{"compound": "gaseous NEt2", "system": "name: diethylaminyl radical", "method": "G0W0@ωB97X-D3(BJ)//ωB97X-D3(BJ)", "remark": "not checked against measurements", "ionisation energy of occupied level 1, counted from the highest, degenerate levels grouped [eV]": 9.7, "ionisation energy of occupied level 2, counted from the highest, degenerate levels grouped [eV]": 10.3, "ionisation energy of occupied level 3, counted from the highest, degenerate levels grouped [eV]": 12.4, "ionisation energy of occupied level 4, counted from the highest, degenerate levels grouped [eV]": 12.5, "ionisation energy of occupied level 5, counted from the highest, degenerate levels grouped [eV]": 13.2, "ionisation energy of occupied level 6, counted from the highest, degenerate levels grouped [eV]": 13.5}
{"compound": "polar Pca2₁ phase of Hf0.75Zr0.25O2 with 6.25 cat.% Ba and compensating vacancies on 3.12% of O sites", "system": "at zero stress, single quasirandom Hf23Zr7Ba2O62 supercell without domain walls, tensor axes: 1 long axis, 3 along P (P = 0 in fluorite)", "method": "DFT (r2SCAN)", "remark": "not checked against measurements", "piezoelectric tensor element e33 [C/m²]": -1.38, "piezoelectric tensor element e31 [C/m²]": -1.79, "piezoelectric tensor element e32 [C/m²]": -1.87, "piezoelectric tensor element e15 [C/m²]": -0.40, "piezoelectric tensor element e24 [C/m²]": 0.46}
{"compound": "adsorbate-free monoclinic WO3(001)", "system": "reaction AlMe3 → AlMe2* + Me* (dissociative adsorption), 1.08 nm² supercell", "method": "r2SCAN+rVV10", "remark": "this method missed its lab check on barriers", "transition-state energy relative to the separated reactants [eV]": -0.65, "E_a,rev (from an intermediate) [eV]": 0.44}
{"compound": "monoclinic HfO2", "system": "vacancy–Nb complex (VO–NbHf), charge -3, spin 1, on the O site with 3 Hf at a mean 2.08 Å, about C1 symmetry, nucleus: Hf with 6 O at 2.11 to 2.46 Å and 1 Nb at 2.78 Å, 2.78 Å from the atom with the most spin", "method": "r2SCAN on HSE06 geometries", "remark": "hardly checked against measurements for such a metal; the ground state is unsure; the isotropic part lacks core polarization", "A_iso(¹⁷⁷Hf) [MHz]": 67.8, "¹⁷⁷Hf dipolar HFC A_dip (A∥ = A_iso + 2A_dip) [MHz]": 4.06}
{"compound": "gaseous CoCp(PMe3)", "system": "name: (cyclopentadienyl)(trimethylphosphine)cobalt", "method": "G0W0@ωB97X-D3(BJ)//ωB97X-D3(BJ)", "remark": "not checked against measurements", "ionisation energy of occupied level 25, counted from the highest, degenerate levels grouped [eV]": 18.1, "ionisation energy of occupied level 26, counted from the highest, degenerate levels grouped [eV]": 21.6, "ionisation energy of occupied level 27, counted from the highest, degenerate levels grouped [eV]": 22.7, "ionisation energy of occupied level 28, counted from the highest, degenerate levels grouped [eV]": 24.5, "ionisation energy of occupied level 29, counted from the highest, degenerate levels grouped [eV]": 26.0}
{"compound": "a-In–Ga–Zn–O with cation ratio In:Ga:Zn = 4:1:1", "system": "O atom (bonded to 2 In and 1 Ga; 3.16 Å from the defect) at interstitial H (charge +1; as a hydroxyl; nearest metals Zn at 2.4 Å, Zn at 2.5 Å, In at 2.6 Å, Ga at 2.6 Å and Ga at 2.8 Å)", "method": "LAK on r2SCAN geometries", "remark": "such values missed their lab check; a learned potential made the glass", "¹⁷O NMR quadrupolar coupling parameter C_Q [MHz]": 4.80}
{"compound": "amorphous indium-gallium oxide (3:1 In:Ga)", "system": "O atom (bonded to 4 In; 3.43 Å from the defect) at an O vacancy (charge +2; the missing O was bonded to 3 In; nearest metals In at 2.4 Å, In at 2.6 Å, In at 2.8 Å, In at 2.8 Å and Ga at 2.9 Å)", "method": "LAK on r2SCAN geometries", "remark": "such values missed their lab check; a learned potential made the glass", "¹⁷O NMR quadrupolar coupling parameter C_Q [MHz]": -1.29}
{"compound": "tetragonal phase of ZrO2 (space group P42/nmc) with Al substituting 12.5% of cation sites, charge-compensating vacancies on 3.12% of O sites, and the dopants grouped together on neighbouring sites", "system": "Zr28Al4O62 periodic cell, no epitaxial constraint, relaxed lattice", "method": "DFT (PBEsol)", "remark": "the same calculation in r2SCAN+rVV10 missed its lab check; the tetragonal cell is distorted, and is tetragonal only on average", "mean static dielectric constant at fixed strain": 30.8, "minimum principal static dielectric constant (clamped, constant strain)": 21.6, "intermediate principal value of the clamped static dielectric tensor": 31.7, "ε_max^S (static, largest principal value)": 39.0}
{"compound": "formation of MoO(OH)BrCl2 from MoO2Cl2 and HBr via gas-phase addition", "method": "ωB97X-D3(BJ)", "product H-Br distance for the bond that was broken [Å]": 2.83, "MBO(H···Br) for the cleaved bond in the product": 0.00, "length of the newly formed Mo–Br bond in the product [Å]": 2.49, "BO_Mayer(Mo–Br) of the new bond in the product": 0.98, "length of the newly formed H–O bond in the product [Å]": 0.97, "BO_Mayer(H–O) of the new bond in the product": 0.93}
{"compound": "clean Rh(111)", "system": "Cl atom (bonded to P; one of 2 alike) of intact adsorbed PCl3, θ = 1.01 nm⁻²", "method": "RPBE ΔSCF on r2SCAN+rVV10 geometries", "remark": "not checked against measurements; at best metastable, as a reacted form is lower", "BE(Cl 2p3/2) + Φ(adsorbate-free surface) − BE(Cl 2p3/2, Cl bonded to P in PCl3 gas) [eV]": -2.20}
{"compound": "(0001) face of beta-Si3N4 carrying 6.0 NH2 sites and 6.0 NH sites per nm²", "system": "band of the symmetric N-H stretch of weakly hydrogen-bonded NH2 bonded to Si (3 modes per cell) at the reacting site before the step N-H* + RuCp2 → N-Ru(C5H5)* + CpH, 1.5 nm² surface cell", "method": "rev-vdW-DF2", "d_avg of the bonds involved in the stretching mode [Å]": 1.021}
{"compound": "Ti_2 cluster on hydroxylated α-Al2O3(0001) with 15.3 bridging OH groups per nm²", "system": "lowest-energy structure found, surface reactions included", "method": "HSE06+D3(BJ)//r2SCAN+rVV10", "remark": "the same calculation in r2SCAN+rVV10 missed its lab check; it reacts with the surface, and a lower structure may well be missing", "binding energy per atom relative to free atoms (positive = bound) [eV]": 4.60}
{"compound": "gas-phase reaction Cu(OMe) → Cu + OMe", "method": "a collision-limit estimate on CCSD(T)//PBE0-D3(BJ)", "remark": "not checked against measurements; a large T1 diagnostic; the program warned about an electronic state", "log10(k∞,max/s⁻¹) at 200 °C": -12.6, "log10(k∞,max/s⁻¹) at 300 °C": -7.7, "log10(k∞,max/s⁻¹) at 400 °C": -4.2}
{"compound": "c-Si", "system": "Mg interstitial (Mg_i), charge +1, spin 1/2, about Td symmetry, nucleus: Si with 4 Si at 2.34 to 2.44 Å and 1 Mg at 2.50 Å, 2.5 Å from the atom with the most spin, mean of 4 alike", "method": "r2SCAN on HSE06 geometries", "remark": "probably depends on the cell's size; sensitive to the k-mesh", "net spin within the atom's Voronoi cell [electrons]": 0.015}
{"compound": "LiF surface with (100) orientation", "system": "ligand transfer F* + In(CH3)3 → CH3* + InF(CH3)2, which hands CH3 to a top Li atom (originally bonded to 5 F), 1.18 nm² supercell", "method": "rev-vdW-DF2//r2SCAN+rVV10", "remark": "not checked against measurements", "E_ads before reaction (negative = bound) [eV]": -0.56}
{"compound": "yttrium in place of an nickel atom in amorphous Ni55W45", "system": "unweighted average over sites", "method": "DFT (r2SCAN)", "remark": "not checked against measurements; a learned potential made the glass; some hops differ from the host atom's; only 1 site gave a value; sites were chosen for an easy hop of the host's atom", "E_bind to an adjacent Ni vacancy (> 0 for attraction) [eV]": -0.21}
{"compound": "tetragonal (P42/nmc) ZrO2 with Mg on 3.12% of the cation sites, compensating vacancies on 1.56% of the O sites and uncompensated vacancies on 1.56% of the O sites", "system": "stress-free, one quasi-random Zr31MgO62 cell", "method": "r2SCAN+rVV10", "remark": "not checked against measurements", "minimum pseudocubic lattice parameter [Å]": 5.077, "b_pc (a_pc ≤ b_pc ≤ c_pc) [Å]": 5.077, "largest of the three pseudocubic cell lengths [Å]": 5.183}
{"compound": "2H-MoS2", "space_group": "P63/mmc", "system": "C on S's site, net spin 0 μB at charge 0 and 1 μB at charge -1", "method": "HSE06 + one-dimensional multiphonon theory", "remark": "other routes probably dominate; such values missed their lab check badly, and real capture can be far faster", "direct multiphonon-emission cross section for valence-band hole capture at 150 K, q = -1 [cm²]": 5.9e-19, "direct multiphonon-emission cross section for valence-band hole capture at 450 K, q = -1 [cm²]": 9.5e-18, "nonradiative hole capture coefficient at 300 K, direct multiphonon emission, for a centre initially in charge state -1 [cm³/s]": 3.1e-11, "thermal activation energy of σ_p near 300 K, hole capture by the defect in charge state -1 [eV]": 0.08}
{"compound": "reaction Co(iPr-amd)2* → Co(CH3CH(CH2)NC(CH3)NCH(CH3)CH3)(iPr-amd)* + H* on Co/Si-terminated CoSi(100) precovered with 20.5 Co per nm²", "system": "1.56 nm² cell, iPr-amd: N,N'-diisopropylacetamidinate", "method": "harmonic transition-state theory on optB88-vdW//rev-vdW-DF2", "remark": "the same calculation in rev-vdW-DF2 missed its lab check on clean surfaces' barriers; may be too fast, as any rise to the separated fragments isn't counted", "log10 k_f(200 °C) in s⁻¹": 6.2, "log10 k_f(300 °C) in s⁻¹": 7.3, "log10 k_f(400 °C) in s⁻¹": 8.1, "log10 of the probability of reaction per surface impingement from the gas at 300 °C": 0.0}
{"compound": "clean Au(111)", "system": "ordered monolayer of the phosphonic acid C12H24F3O3P (R-PO(OH)2 → RPO3H* + ½ H2, R = 12,12,12-trifluorododecyl), 3.92 molecules/nm², 2 per cell", "method": "rev-vdW-DF2", "remark": "this kind of calculation missed its lab check; such tilts were far too large; without the herringbone reconstruction", "average angle between the molecular tails and the surface normal [°]": 44}
{"compound": "defect-free fcc Cu", "system": "T = 0 K, uniaxial strain along the (-1-15) normal, lateral lattice fixed and shear held at zero, smallest cell, slip excluded", "method": "DFT (r2SCAN)", "mean lateral stress at the highest normal stress, tension positive [GPa]": 16.4}
{"compound": "polar orthorhombic (Pca21) Hf0.5Zr0.5O2 with Sr on 3.12% of the cation sites and compensating vacancies on 1.56% of the O sites", "system": "(111) film at -3% biaxial strain, one quasi-random Zr16Hf15SrO63 cell, lowest unconstrained path found for polarization reversal in 32 formula units", "method": "DFT-LDA", "remark": "not checked against measurements", "switching barrier E_b [meV per formula unit]": 22.7}
{"compound": "α-cristobalite SiO2(101) with 4.9 single silanols per nm²", "system": "etch step (*CH2)SiF(CH3)2 + HCl(g) → *CH3 + SiClF(CH3)2(g) (HCl breaking the last Si-C back bond), 1.63 nm² cell", "method": "r2SCAN+rVV10", "HOMO level of the slab before the etch step (E_vac = 0) [eV]": -7.63, "E_LUMO − E_vac of the slab before reaction [eV]": -1.11, "dipole change Δμ per cell along the outward surface normal (TS minus starting surface) [e Å]": -0.37}
{"compound": "3C-GaP", "system": "Mn on the Ga site (MnGa), charge 0, spin 2, about C3v symmetry, nucleus: Ga with 4 P at 2.36 to 2.37 Å, 3.82 Å from the atom with the most spin, mean of 3 alike", "method": "DD-PBE0 on HSE06 geometries", "remark": "the isotropic part lacks core polarization", "⁶⁹Ga isotropic hyperfine coupling [MHz]": 14.6, "⁶⁹Ga anisotropic hyperfine parameter b (A∥ = a + 2b) [MHz]": -0.14}